First-principles data

trigonal ordered PtTe0.5Se1.5 in P3m1, #156
functional: DFT-r2SCAN
formation energy: -0.43 eV per atom

Ca2MgMo3O8 in C2/m
functional: r2SCAN+U
formation energy: -2.51 eV per atom

orthorhombic cobalt trifluoride (CoF3) in Imma, #74
functional: r2SCAN+U
formation energy: -2.12 eV per atom
experiment: CoF3 (R-3c): formation enthalpy = -790.36 kJ/mol (298.15 K, fluorination reaction calorimetry)

C15 HfW2 in Fd-3m, #227
functional: DFT-PBE
formation energy: -0.17 eV per atom

tetragonal thorium nitride iodide (ThNI) in P4/nmm, #129
functional: vdW-DF-cx
formation energy: -1.86 eV per atom

tetragonal Sr5Ni2Sn in I4/mcm, #140
functional: DFT-r2SCAN
formation energy: -0.21 eV per atom

W2RuB in Cmcm
functional: DFT-r2SCAN
formation energy: -0.12 eV per atom

tetragonal MnI2Cl4 in I-4, #82
functional: r2SCAN+U
formation energy: -0.71 eV per atom

monoclinic Lu(OH)Cl2 in P21/m, #11
functional: r2SCAN+D4
formation energy: -2.44 eV per atom

Hf3Ta2Ga4 in P63/mcm
functional: DFT-r2SCAN
formation energy: -0.48 eV per atom

Y2BiO4Cl in P4/mmm
functional: HSE06+D3
formation energy: -2.58 eV per atom

monoclinic Cs2FeVO5 in P21, #4
functional: DFT-r2SCAN
formation energy: -2.24 eV per atom